First-principles data

compound & case & functional & remark & result \\
\hline
dehydrated a-SiO$_{2}$ (strained, exposed Si sites, 1.4 free OH nm⁻²) & C atom (in C3H8N; bonded to 3 H and N; one of 2 alike) of reacted Hf(NEtMe)4 (split into C6H16HfN2 (on O and Si) and 2 × C3H8N (on Si)), adsorbed at an areal density of 0.69/nm² & r2SCAN ΔSCF on r2SCAN+rVV10 geometries & not checked against measurements; one small patch, and a learned potential made the glass; the surface is metastable, as it has a lower form; other products may be lower & core-level C 1s binding-energy shift (relative to C bonded to 3 H and N in gaseous Hf(NEtMe)4) 0.14 eV; initial-state part of the C 1s shift (relative to C bonded to 3 H and N in gaseous Hf(NEtMe)4) 0.66 eV; final-state (screening) part of the C 1s shift (relative to C bonded to 3 H and N in gaseous Hf(NEtMe)4) -0.52 eV \\
bare Mo(110) & C atom (in C4H9S; bonded to 2 H and 2 C; the lower in binding energy of 2 such) of reacted BuSH (split into C4H9S (on Mo) and H (on Mo)), coverage 0.89 per nm² & RPBE ΔSCF on r2SCAN+rVV10 geometries & not checked against measurements; other products may be lower & core-level C 1s binding-energy shift (relative to C bonded to 2 H and 2 C in gaseous BuSH, 1.52 and 1.53 Å from its heavy neighbours, after adding the adsorbate-free surface's work function) -1.32 eV \\
hydroxyl-terminated α-Al$_{2}$O$_{3}$(0001) at a bridging OH coverage of 15.3 nm⁻² & C atom (in C3H9Al, which has no bond to the surface; bonded to 3 H and Al; one of 3 alike) of the adsorbed product of the step O-SiMe3* + Al2Me6 → O-Al2Me5* + SiMe4 (earlier: SiMe3(NMe2) binds at O-H and loses NMe2 as HNMe2), adsorbed at an areal density of 0.73/nm² & r2SCAN ΔSCF on r2SCAN+rVV10 geometries & not checked against measurements; the product may have lower forms & core-level C 1s binding-energy shift (relative to C bonded to 3 H and Al in gaseous Al2Me6) -1.69 eV; initial-state part of the C 1s shift (relative to C bonded to 3 H and Al in gaseous Al2Me6) -0.81 eV; final-state (screening) part of the C 1s shift (relative to C bonded to 3 H and Al in gaseous Al2Me6) -0.88 eV \\
(2×2)-O/Ru(0001) (0.25 ML, hcp hollow) & C atom (in C9H9O3Ru; bonded to 2 H, C and Ru; C-C 1.42 Å, C-Ru 2.25 Å) of the adsorbed product of the step Ru(dmbd)(CO)3 → C9H9O3Ru* + H* (Ru(dmbd)(CO)3 dissociates at a C-H bond of one of the diene's methyls; dmbd = 2,3-dimethylbutadiene), adsorbed at an areal density of 0.99/nm² & RPBE ΔSCF on r2SCAN+rVV10 geometries & not checked against measurements; the product may have lower forms & core-level C 1s binding-energy shift (relative to C bonded to 2 H, C and Ru in gaseous Ru(dmbd)(CO)3, after adding the adsorbate-free surface's work function) -0.37 eV \\
amorphous Si2N2O with 1.7 NH2, 3.4 OH and 3.4 NH per nm² & C atom (in C5HF6O2, which has no bond to the surface; bonded to 3 F and C; one of 2 alike) of reacted hexafluoroacetylacetone (enol) (split into C5HF6O2 (with no bond to the surface) and H (on N)), adsorbed at an areal density of 0.85/nm² & PBEsol ΔSCF on r2SCAN+rVV10 geometries & not checked against measurements; one small patch, and a learned potential made the glass; the surface is metastable, as it has a lower form; other products may be lower & core-level C 1s binding-energy shift (relative to C bonded to 3 F and C in gaseous Hhfac, 1.34, 1.34, 1.34 and 1.52 Å from its heavy neighbours) -2.57 eV \\
2H-molybdenum disulphide & C substituting for S adjacent to N substituting for S, 2H polytype, at the measured lattice, charge -1, atom: C with 1 N at 1.58 Å and 3 Mo at 2.02 Å, part of the defect & HSE06 ΔSCF on r2SCAN geometries & such values missed their lab check & core-level C 1s binding-energy shift (relative to C on S's site at charge -2) 1.85 eV \\
pristine Rh(111) & C atom (bonded to 2 H, O and C; one of 4 alike) of intact adsorbed Si(OEt)4, adsorbed at an areal density of 1.01/nm² & r2SCAN ΔSCF on r2SCAN+rVV10 geometries & not checked against measurements; the hole is probably overscreened in this small cell & core-level C 1s binding-energy shift (relative to C bonded to 2 H, O and C in gaseous Si(OEt)4, after adding the adsorbate-free surface's work function) -0.13 eV; final-state (screening) part of the C 1s shift (relative to C bonded to 2 H, O and C in gaseous Si(OEt)4, after adding the adsorbate-free surface's work function) -2.22 eV \\
bare W(110) & C atom (bonded to H, N and C) of intact adsorbed pyridine, coverage 0.88 per nm² & RPBE ΔSCF on r2SCAN+rVV10 geometries & not checked against measurements & core-level C 1s binding-energy shift (relative to C bonded to H, N and C in gaseous pyridine, after adding the adsorbate-free surface's work function) -1.38 eV \\
a-InGaZnO$_{4}$ functionalized with OH at 6.9 groups/nm² & C atom (in CH3Ga; bonded to 3 H and Ga) of the adsorbed product of the step O-H* + O-GaMe2* → (O)2GaMe* + CH4 (earlier: GaMe3 binds at O-H and loses Me as CH4), adsorbed at an areal density of 0.86/nm² & PBEsol ΔSCF on r2SCAN+rVV10 geometries & not checked against measurements; one small patch, and a learned potential made the glass; the surface is metastable, as it has a lower form; the product may have lower forms & core-level C 1s binding-energy shift (relative to C bonded to 3 H and Ga in gaseous GaMe3) -0.48 eV \\
bare Si(100), with buckled dimers (p(2×2)) & C atom (bonded to 3 H and C; one of 2 alike) of intact adsorbed acetylacetone (enol), coverage 0.85 per nm² & r2SCAN ΔSCF on r2SCAN+rVV10 geometries & not checked against measurements; at best metastable, as a reacted form is lower & core-level C 1s binding-energy shift (relative to C bonded to 3 H and C in gaseous Hacac, 1.49 Å from its heavy neighbour) -1.50 eV; initial-state part of the C 1s shift (relative to C bonded to 3 H and C in gaseous Hacac, 1.49 Å from its heavy neighbour) 0.18 eV; final-state (screening) part of the C 1s shift (relative to C bonded to 3 H and C in gaseous Hacac, 1.49 Å from its heavy neighbour) -1.68 eV \\
bare GaN(10-10) surface & C atom (in C5H7O2; bonded to H and 2 C) of reacted acetylacetone (enol) (split into C5H7O2 (on Ga) and H (on N)), adsorbed at an areal density of 1.01/nm² & PBEsol ΔSCF on r2SCAN+rVV10 geometries & not checked against measurements; other products may be lower & core-level C 1s binding-energy shift (relative to C bonded to H and 2 C in gaseous Hacac) -0.95 eV \\
bare TiN(100) & C atom (bonded to 3 H and N; one of 3 alike) of intact adsorbed NMe3, coverage 0.86 per nm² & RPBE ΔSCF on r2SCAN+rVV10 geometries & not checked against measurements; the hole is probably overscreened in this small cell & core-level C 1s binding-energy shift (relative to C bonded to 3 H and N in gaseous NMe3, after adding the adsorbate-free surface's work function) -1.64 eV \\
hydroxylated (-111) surface of monoclinic HfO$_{2}$ with 2.3 terminal and 2.3 bridging OH groups per nm² & C atom (bonded to 3 H and O; one of 3 alike) of intact adsorbed SiPh(OMe)3, adsorbed at an areal density of 0.76/nm² & HSE06 ΔSCF on r2SCAN+rVV10 geometries & not checked against measurements & core-level C 1s binding-energy shift (relative to C bonded to 3 H and O in gaseous SiPh(OMe)3) -0.91 eV \\
pristine Ir(111) & C atom (in C6H18N3Si; bonded to 3 H and N; C-N 1.45 Å) of reacted SiH(NMe2)3 (split into C6H18N3Si (on Ir) and H (on Ir)), adsorbed at an areal density of 0.98/nm² & RPBE ΔSCF on r2SCAN+rVV10 geometries & not checked against measurements; other products may be lower; the hole is probably overscreened in this small cell & core-level C 1s binding-energy shift (relative to C bonded to 3 H and N in gaseous SiH(NMe2)3, after adding the adsorbate-free surface's work function) 0.01 eV \\
4H-silicon carbide & F substituting for C adjacent to P substituting for Si, 4H polytype, charge 0, on the Si site with 4 C at 1.89 to 1.90 Å and the C site with 4 Si at 1.89 Å, atom: C with 1 P at 1.88 Å and 3 Si at 1.88 to 1.92 Å, 1.9 Å from the defect & HSE06 ΔSCF on r2SCAN geometries & such values missed their lab check & core-level C 1s binding-energy shift (relative to the same site in the perfect crystal) 0.48 eV; core-level C 1s binding-energy shift (relative to the mean over C's sites in the perfect crystal) 0.50 eV \\
SiO2 on the polar faces of 4H-SiC & C atom (bonded to 1 C at 1.48 Å and 4 Si at 1.70 to 2.06 Å; 2.4 Å from the defect's centre; 4.0 Å into the 4H-SiC from the interface at the C face (000-1) of 4H-SiC) at interstitial C (charge -2; 5.9 Å into the 4H-SiC from the interface at the C face (000-1) of 4H-SiC) in a stack & PBEsol ΔSCF on HSE06 geometries & atoms' shifts narrowly missed their lab check; one small model of the interface; includes a wider rearrangement of the stack; atoms move off their sites & core-level C 1s binding-energy shift (relative to the same atom without the defect) -2.17 eV; initial-state part of the C 1s shift (relative to the same atom without the defect) -1.97 eV; final-state (screening) part of the C 1s shift (relative to the same atom without the defect) -0.20 eV \\
bare, unpassivated (-111) surface of the monoclinic polymorph of ZrO$_{2}$ & C atom (bonded to H, 2 C and Hf; one of 5 alike) of intact adsorbed HfCp(NMe2)3, adsorbed at an areal density of 0.75/nm² & PBEsol ΔSCF on r2SCAN+rVV10 geometries & not checked against measurements & core-level C 1s binding-energy shift (relative to C bonded to H, 2 C and Hf in gaseous HfCp(NMe2)3) -0.42 eV \\
bare CoSi2(111), ending in a Si-Co-Si trilayer & C atom (in C2H6N; bonded to 3 H and N; one of 2 alike) of reacted Ta(NMe2)5 (split into C8H24N4Ta (on Co and Si) and C2H6N (on Si)), coverage 0.91 per nm² & r2SCAN ΔSCF on r2SCAN+rVV10 geometries & not checked against measurements; other products may be lower & core-level C 1s binding-energy shift (relative to C bonded to 3 H and N in gaseous Ta(NMe2)5, after adding the adsorbate-free surface's work function) -0.07 eV; initial-state part of the C 1s shift (relative to C bonded to 3 H and N in gaseous Ta(NMe2)5, after adding the adsorbate-free surface's work function) 1.85 eV; final-state (screening) part of the C 1s shift (relative to C bonded to 3 H and N in gaseous Ta(NMe2)5, after adding the adsorbate-free surface's work function) -1.92 eV \\
AlN(0001) surface with 3/4 of the topmost Al atoms terminated by NH$_{2}$ and the remaining 1/4 by NH$_{3}$ & C atom (in C4HF5; bonded to F and 2 C, and to N of the surface) of reacted hexafluorobutadiene (split into C4HF5 (with H from the slab, on N) and F (with no bond to the surface)), adsorbed at an areal density of 1.00/nm² & PBEsol ΔSCF on r2SCAN+rVV10 geometries & not checked against measurements; the slab has an unscreened polarization field; other products may be lower & core-level C 1s binding-energy shift (relative to C bonded to 2 C and F in gaseous C4F6) -1.90 eV \\
hydroxylated anatase TiO$_{2}$(001) surface (4.7 terminal OH/nm²) & C atom (in C2H5Zn; bonded to 3 H and C) of the adsorbed product of the step O-H* + ZnEt2 → O-ZnEt* + C2H6, adsorbed at an areal density of 0.78/nm² & HSE06 ΔSCF on r2SCAN+rVV10 geometries & not checked against measurements; the real surface's full reconstruction is left out; the product may have lower forms & core-level C 1s binding-energy shift (relative to C bonded to 3 H and C in gaseous ZnEt2) -0.78 eV \\
bare Cu(111) & C atom (bonded to 3 H and C) of intact adsorbed EtSH, coverage 1.14 per nm² & PBEsol ΔSCF on r2SCAN+rVV10 geometries & not checked against measurements; the hole is probably overscreened in this small cell & core-level C 1s binding-energy shift (relative to C bonded to 3 H and C in gaseous EtSH, after adding the adsorbate-free surface's work function) -0.97 eV \\
bare (010) surface of NiSi (space group Pnma, b < a and b < c) & C atom (in C2H5; bonded to 2 H and C, and to Si of the surface) of reacted AlEt3 (split into C4H10Al (on Ni) and C2H5 (on Si)), adsorbed at an areal density of 0.89/nm² & RPBE ΔSCF on r2SCAN+rVV10 geometries & not checked against measurements; the thin slab distorts; the surface is metastable, as it has a lower form; other products may be lower & core-level C 1s binding-energy shift (relative to C bonded to 2 H, C and Al in gaseous AlEt3, after adding the adsorbate-free surface's work function) -0.95 eV \\
hydroxylated wurtzite ZnO(0001), with 5.6 bridging OH per nm² & C atom (in C2H5S; bonded to 2 H, C and S) of the adsorbed product of the step OH* + EtSH → SEt* + H2O, coverage 0.92 per nm² & HSE06 ΔSCF on r2SCAN+rVV10 geometries & not checked against measurements; the slab has an unscreened polarization field; the product may have lower forms & core-level C 1s binding-energy shift (relative to C bonded to 2 H, C and S in gaseous EtSH) -2.63 eV \\
bare Co(0001) & C atom (in C2H5; bonded to 2 H and C, and to 3 Co of the surface) of reacted AlEt3 (split into C4H10Al (on Co) and C2H5 (on Co)), coverage 1.19 per nm² & PBEsol ΔSCF on r2SCAN+rVV10 geometries & not checked against measurements; other products may be lower & core-level C 1s binding-energy shift (relative to C bonded to 2 H, C and Al in gaseous AlEt3, after adding the adsorbate-free surface's work function) -0.07 eV \\